Computed values

* a-GaZnO (Ga:Zn = 1:2), O atom (neighbours Ga at 1.86 Å (which has 5 O), Zn at 1.95 Å (4 O), Zn at 1.97 Å (4 O), Zn at 2.05 Å (4 O)), defect-free, melt-quenched sample 6, broadened by 1 eV, energy scale aligned to the experimental peak of ZnO: LAK with a full core hole on r2SCAN geometries (remark: not checked against measurements; a learned potential made the glass) peak cross-section of the O K-edge absorption (1st of 2 peaks) 1.73 Mb, peak cross-section of the O K-edge absorption (2nd of 2 peaks) 0.56 Mb
* amorphous InGaZnO4 (cooled at 3 K/ps), O atom (neighbours Zn at 1.97 Å (which has 4 O), Zn at 2.13 Å (5 O), In at 2.18 Å (6 O), In at 2.21 Å (5 O)), defect-free, quenched sample 8, 1 eV broadening, energy scale calibrated to ZnO's measured peak: r2SCAN with half a core hole (remark: not checked against measurements; a learned potential made the glass) peak cross-section of the O K-edge absorption (1st of 3 peaks) 1.30 Mb, peak cross-section of the O K-edge absorption (2nd of 3 peaks) 0.70 Mb, peak cross-section of the O K-edge absorption (3rd of 3 peaks) 0.49 Mb
* amorphous multicomponent oxide with In, Ga and Zn cations in a mole ratio of 3:1:1, O atom (neighbours Zn at 2.12 Å (which has 5 O), In at 2.12 Å (6 O), In at 2.13 Å (6 O), Zn at 2.14 Å (6 O)), defect-free, melt-quenched sample 8, broadened by 1 eV, energy scale aligned to the experimental peak of ZnO: r2SCAN with a full core hole (remark: not checked against measurements; a learned potential made the glass) peak cross-section of the O K-edge absorption (1st of 2 peaks) 0.84 Mb, peak cross-section of the O K-edge absorption (2nd of 2 peaks) 1.21 Mb
* amorphous Ga-Zn oxide (Ga:Zn = 1:1), mean spectrum of 8 random O atoms, defect-free, quenched sample 3, 1 eV broadening, energy scale calibrated to ZnO's measured peak: r2SCAN with half a core hole (remark: not checked against measurements; a learned potential made the glass) peak cross-section of the O K-edge absorption (the only peak) 1.32 Mb